First-principles data

[r2SCAN+rVV10] MgLa2Y (space group I-4m2), (100) surface, 9.9 Å film: E_vac − EF = 2.98 eV